First-principles data

When an O atom (bonded to 2 In, 1 Ga and 1 Zn; 3.01 Å from the defect) at an O vacancy (charge 0; the missing O was bonded to 2 Ga and 1 Zn; nearest metals Zn at 1.4 Å, Ga at 1.7 Å, Ga at 2.8 Å, Ga at 3.6 Å and In at 3.7 Å) in low-density a-InGaZnO4 model with ρ = 5.24 g·cm⁻³ is calculated with LAK on r²SCAN geometries (remark: such values missed their lab check; a learned potential made the glass), the oxygen-17 quadrupolar coupling C_Q is -2.60 MHz.